Calculated properties

crystal; space group; functional; calculated Eg [eV]
lithium phosphate monobasic; Pna21; HSE06; 7.55